DFT results

transition-state theory on optB88-vdW//r²SCAN+rVV10 run on Cu (111), bare, reaction [C2H5S]* + Hf(NMe2)4 → NMe2* + [C2H5S]Hf(NMe2)3 (Hf(NMe2)4 = tetrakis(dimethylamido)hafnium) at a full inhibitor layer of ethanethiol (bound by EtSH → C2H5S* + ½ H2; 6.1 per nm²), less one molecule per cell,, 1.48 nm² cell, gas at 10 Pa (remark: not checked against measurements; from a constrained structure, not a true saddle; with estimated vibrations) finished: log10 of the net rate per site in s⁻¹, ignoring competing reactions (150 °C) = -20.1, log10 of the net rate per site in s⁻¹, ignoring competing reactions (250 °C) = -17.3, log10 of the net rate per site in s⁻¹, ignoring competing reactions (350 °C) = -15.3
transition-state theory on ωB97M-V//r²SCAN+rVV10 run on amorphous SiO2 with 4.1 OH per nm², carrying the product of O-H* + Mo(C6H6)2 → O-Mo(C6H6)(C6H6·H)*, reaction Mo(C6H6)(C6H6·H)* + H2 → MoH(C6H6)(C6H6·H)* + H* (with that H on an atom that held the fragment, and then MoC12H14 leaves to the gas), 1.45 nm² cell, gas at 10 Pa (remark: not checked against measurements; a lower path may exist; an upper limit; one patch of a glass that a learned potential made; the precursor's own reaction is doubtful; the slab has a lower form; with estimated vibrations) finished: log10 of the net rate per site in s⁻¹, ignoring competing reactions (150 °C) = -6.3, log10 of the net rate per site in s⁻¹, ignoring competing reactions (250 °C) = -3.5, log10 of the net rate per site in s⁻¹, ignoring competing reactions (350 °C) = -1.9, log10 of the net rate per site in s⁻¹, ignoring competing reactions (450 °C) = -1.0
transition-state theory on optB88-vdW//r²SCAN+rVV10 run on W (110), bare, reaction [C2H5O]* + Mo(CO)6 → [C2H5O]Mo(CO)5* + CO at a full inhibitor layer of ethanol (bound by EtOH → C2H5O* + ½ H2; 6.7 per nm²), 1.48 nm² cell, gas at 10 Pa (remark: not checked against measurements; from a constrained structure, not a true saddle; the final products' energy is unknown; with estimated vibrations) finished: log10 of the net rate per site in s⁻¹, ignoring competing reactions (150 °C) = -55.2, log10 of the net rate per site in s⁻¹, ignoring competing reactions (250 °C) = -45.1, log10 of the net rate per site in s⁻¹, ignoring competing reactions (350 °C) = -38.3
transition-state theory on optB88-vdW//r²SCAN+rVV10 run on amorphous Si₃N₄ film surface with NH₂ and NH site densities of 4.3 and 4.3 nm⁻², respectively, reaction N-H* + RuCp2 → N-Ru(C5H5)* + CpH (RuCp2 = bis(cyclopentadienyl)ruthenium) at a full inhibitor layer of acetic acid (bound by AcOH + NH2* → C2H3O2* + NH3; 4.3 per nm²), 1.16 nm² cell, gas at 10 Pa (remark: not checked against measurements; its edge-sharing tetrahedra may be unusually reactive; one patch of a glass that a learned potential made; the slab has a lower form; with estimated vibrations) finished: log10 of the net rate per site in s⁻¹, ignoring competing reactions (150 °C) = -28.5, log10 of the net rate per site in s⁻¹, ignoring competing reactions (250 °C) = -23.2, log10 of the net rate per site in s⁻¹, ignoring competing reactions (350 °C) = -19.5
transition-state theory on rev-vdW-DF2//r²SCAN+rVV10 run on amorphous MoO₃ with 4.1 OH/nm² (model of the native oxide on Mo), reaction O-H* + HfCl4 → O-HfCl3* + HCl at a full inhibitor layer of (dimethylamino)trimethylsilane (bound by SiMe3(NMe2) + H* → SiC3H9* + C2H7N; 2.7 per nm²), 1.46 nm² cell, gas at 10 Pa (remark: not checked against measurements; a surface atom is drawn up, over an unknown barrier; from a constrained structure, not a true saddle; one patch of a glass that a learned potential made; the products lie above the transition state; with estimated vibrations) finished: log10 of the net rate per site in s⁻¹, ignoring competing reactions (150 °C) = -0.9, log10 of the net rate per site in s⁻¹, ignoring competing reactions (250 °C) = -0.3, log10 of the net rate per site in s⁻¹, ignoring competing reactions (350 °C) = 0.2
transition-state theory on optB88-vdW//r²SCAN+rVV10 run on bare Pt(111), reaction Mo(MeCp)(CO)2(NO) → Mo(MeCp)(CO)2* + NO* (Mo(MeCp)(CO)2(NO) = dicarbonyl(methylcyclopentadienyl)(nitrosyl)molybdenum), 1.07 nm² cell, gas at 10 Pa (remark: r2SCAN+rVV10 missed its lab check on sticking probabilities; its electronic state is in doubt; the product can fall back, so it assumes a further step that takes 1 s) finished: log10 of the net rate per site in s⁻¹, ignoring competing reactions (150 °C) = 3.5, log10 of the net rate per site in s⁻¹, ignoring competing reactions (250 °C) = 2.7, log10 of the net rate per site in s⁻¹, ignoring competing reactions (350 °C) = 2.2, log10 of the net rate per site in s⁻¹, ignoring competing reactions (450 °C) = 1.8
transition-state theory on rev-vdW-DF2//r²SCAN+rVV10 run on silicon (100) surface, 2×1 dimer reconstruction, with one hydrogen atom on each dimer atom, reaction Si(nPr)(OMe)3 → Si(nPr)(OMe)2* + OMe* (opening one of the surface's Si-Si bonds; Si(nPr)(OMe)3 = trimethoxy(propyl)silane), 1.18 nm² cell, gas at 10 Pa (remark: this method missed its lab check on sticking probabilities; the product can fall back, so it assumes a further step that takes 1 s; with estimated vibrations) finished: log10 of the net rate per site in s⁻¹, ignoring competing reactions (150 °C) = -19.1, log10 of the net rate per site in s⁻¹, ignoring competing reactions (250 °C) = -18.3, log10 of the net rate per site in s⁻¹, ignoring competing reactions (350 °C) = -18.1, log10 of the net rate per site in s⁻¹, ignoring competing reactions (450 °C) = -18.0
transition-state theory on ωB97M-V//r²SCAN+rVV10 run on OH-terminated amorphous Al₂O₃ (7.2 OH nm⁻²), reaction O-[C4H12NSi]* + Ru(EtCp)2 → O-Ru(EtCp)* + [C4H12NSi]EtCp (Ru(EtCp)2 = bis(ethylcyclopentadienyl)ruthenium) at a full inhibitor layer of bis(dimethylamino)dimethylsilane (bound by SiMe2(NMe2)2 + H* → SiC4H12N* + C2H7N; 1.8 per nm²), 1.11 nm² cell, gas at 10 Pa (remark: not checked against measurements; from a constrained structure, not a true saddle; one patch of a glass that a learned potential made; the final products' energy is unknown; the slab has a lower form; with estimated vibrations) finished: log10 of the net rate per site in s⁻¹, ignoring competing reactions (150 °C) = -68.1, log10 of the net rate per site in s⁻¹, ignoring competing reactions (250 °C) = -55.6, log10 of the net rate per site in s⁻¹, ignoring competing reactions (350 °C) = -47.1
transition-state theory on optB88-vdW//r²SCAN+rVV10 run on bare Mo(110), reaction [O]* + Mo(NMe2)4 → NMe2* + [O]Mo(NMe2)3 (Mo(NMe2)4 = tetrakis(dimethylamido)molybdenum) at a full inhibitor layer of acetic acid (bound by AcOH → C2H3O* + O* + ½ H2; 3.9 per nm²), 1.54 nm² cell, gas at 10 Pa (remark: not checked against measurements; from a constrained structure, not a true saddle; the adsorbed precursor is ionized, so this holds only at about one per cell; the true top may be higher; with estimated vibrations) finished: log10 of the net rate per site in s⁻¹, ignoring competing reactions (150 °C) = -8.6, log10 of the net rate per site in s⁻¹, ignoring competing reactions (250 °C) = -7.4, log10 of the net rate per site in s⁻¹, ignoring competing reactions (350 °C) = -7.1
transition-state theory on optB88-vdW//r²SCAN+rVV10 run on Cu₂O(100) surface bearing 5.6 bridging OH groups per nm², representing the native oxide of copper, reaction Ru(EtCp)2 → C14H17Ru* + H* (by C-H scission, and then H2O leaves to the gas; Ru(EtCp)2 = bis(ethylcyclopentadienyl)ruthenium) at a full inhibitor layer of (dimethylamino)trimethylsilane (bound by SiMe3(NMe2) + H* → SiC3H9* + C2H7N; 2.8 per nm²), 1.43 nm² cell, gas at 10 Pa (remark: not checked against measurements; a higher saddle may lie on the way; a surface atom is drawn up, over an unknown barrier; an unconfirmed saddle; with estimated vibrations) finished: log10 of the net rate per site in s⁻¹, ignoring competing reactions (150 °C) = -31.1, log10 of the net rate per site in s⁻¹, ignoring competing reactions (250 °C) = -24.7, log10 of the net rate per site in s⁻¹, ignoring competing reactions (350 °C) = -20.3
transition-state theory on rev-vdW-DF2//r²SCAN+rVV10 run on Ru (0001), bare, reaction [C6H13S]* + HfCp(NMe2)3 → NMe2* + [C6H13S]Hf(C5H5)(NMe2)2 (HfCp(NMe2)3 = (cyclopentadienyl)tris(dimethylamido)hafnium) at a full inhibitor layer of hexanethiol (bound by HexSH → C6H13S* + ½ H2; 5.7 per nm²), less one molecule per cell,, 1.57 nm² cell, gas at 10 Pa (remark: not checked against measurements; from a constrained structure, not a true saddle; the final products' energy is unknown; with estimated vibrations) finished: log10 of the net rate per site in s⁻¹, ignoring competing reactions (150 °C) = -74.6, log10 of the net rate per site in s⁻¹, ignoring competing reactions (250 °C) = -61.7, log10 of the net rate per site in s⁻¹, ignoring competing reactions (350 °C) = -52.9
transition-state theory on rev-vdW-DF2//r²SCAN+rVV10 run on AlN(0001) surface terminated by NH₂ on three quarters of the top Al and by NH₃ on the remaining quarter, reaction N-H* + HfCp2Me2 → N-Hf(C5H5)Me2* + CpH (HfCp2Me2 = bis(cyclopentadienyl)dimethylhafnium), 1.00 nm² cell, gas at 10 Pa (remark: this method missed its lab check on sticking probabilities; crowded by its periodic images; other bonds change too; the polar slab has an unscreened field) finished: log10 of the net rate per site in s⁻¹, ignoring competing reactions (150 °C) = -25.4, log10 of the net rate per site in s⁻¹, ignoring competing reactions (250 °C) = -20.9, log10 of the net rate per site in s⁻¹, ignoring competing reactions (350 °C) = -17.8, log10 of the net rate per site in s⁻¹, ignoring competing reactions (450 °C) = -15.5
transition-state theory on ωB97M-V//r²SCAN+rVV10 run on bare amorphous HfO2, reaction SiMe3(NMe2) → SiMe3* + NMe2* (SiMe3(NMe2) = (dimethylamino)trimethylsilane), 1.19 nm² cell, gas at 10 Pa (remark: r2SCAN+rVV10 missed its lab check on sticking probabilities; a lower path may exist; one patch of a glass that a learned potential made) finished: log10 of the net rate per site in s⁻¹, ignoring competing reactions (150 °C) = 2.5, log10 of the net rate per site in s⁻¹, ignoring competing reactions (250 °C) = 4.0, log10 of the net rate per site in s⁻¹, ignoring competing reactions (350 °C) = 4.2, log10 of the net rate per site in s⁻¹, ignoring competing reactions (450 °C) = 3.6
transition-state theory on r²SCAN+rVV10 run on hydroxylated m-ZrO₂(1̄11) with 4.5 bridging OH/nm², reaction O-H* + Hf(OtBu)4 → O-Hf(OtBu)3* + tBuOH (Hf(OtBu)4 = tetrakis(tert-butoxo)hafnium), 1.33 nm² cell, gas at 10 Pa (remark: this method missed its lab check on sticking probabilities; includes a rearrangement of the surface) finished: log10 of the net rate per site in s⁻¹, ignoring competing reactions (150 °C) = 4.1, log10 of the net rate per site in s⁻¹, ignoring competing reactions (250 °C) = 4.0, log10 of the net rate per site in s⁻¹, ignoring competing reactions (350 °C) = 4.0, log10 of the net rate per site in s⁻¹, ignoring competing reactions (450 °C) = 4.0
transition-state theory on ωB97M-V//r²SCAN+rVV10 run on OH-terminated amorphous TiO₂ (4.1 OH nm⁻²), reaction O-H* + HfCp2Cl2 → O-Hf(C5H5)2Cl* + HCl (HfCp2Cl2 = dichlorobis(cyclopentadienyl)hafnium), 1.46 nm² cell, gas at 10 Pa (remark: r2SCAN+rVV10 missed its lab check on sticking probabilities; a lower path may exist; one patch of a glass that a learned potential made; the saddle covers only part of the step) finished: log10 of the net rate per site in s⁻¹, ignoring competing reactions (150 °C) = 3.9, log10 of the net rate per site in s⁻¹, ignoring competing reactions (250 °C) = 3.9, log10 of the net rate per site in s⁻¹, ignoring competing reactions (350 °C) = 3.3, log10 of the net rate per site in s⁻¹, ignoring competing reactions (450 °C) = 2.6
transition-state theory on optB88-vdW//r²SCAN+rVV10 run on clean TiN(100) surface, reaction MoOCl4 → MoOCl3* + Cl* at a full inhibitor layer of aniline (bound by aniline → C6H6N* + ½ H2; 4.5 per nm²), 1.78 nm² cell, gas at 10 Pa (remark: not checked against measurements; an unconfirmed saddle; its electronic state is in doubt; other bonds change too; the adsorbed precursor is ionized, so this holds only at about one per cell; the product can fall back, so it assumes a further step that takes 1 s; the top may be a constrained point on the way into the layer; with estimated vibrations) finished: log10 of the net rate per site in s⁻¹, ignoring competing reactions (250 °C) = -7.1, log10 of the net rate per site in s⁻¹, ignoring competing reactions (400 °C) = -8.7, log10 of the net rate per site in s⁻¹, ignoring competing reactions (550 °C) = -9.7